DFT results

| Crystal | Symmetry | Case | Theory | Remark | Result |
|---|---|---|---|---|---|
| InAsO4 | Cmcm | - | DFT-PBEsol | - | average volume per atom 13.2 Å3/atom |
| MgCd2ZnO4 | R3m | - | DFT-r2SCAN | - | lowest optical-branch frequency at the BZ center (negative for an imaginary mode) 28.61 cm-1 |
| NiRhCu8 | P2/m | - | HISS | - | calculated bandgap 0.00 eV |
| LiHfRhSn | F-43m | - | DFT-HSE06 | - | calculated bandgap 1.81 eV |
| Au7Sn | Fm-3m | - | r2SCAN-L | - | average volume per atom 18.7 Å3/atom |
| NbAuLi | Cmme | - | SG4 | - | density of states within about 0.2 eV of the Fermi energy 0.446 states/eV per atom |
| MgMnCo2 | P4/mmm | -2.25% biaxial strain in the (001) plane | DFT-PBEsol | - | lowest optical-branch frequency at the BZ center (negative for an imaginary mode) 197.4 cm-1 |
| SrCu2 | Fd-3m | - | DFT-PBEsol | doubtful | directionally averaged bare plasma frequency 2.592 eV |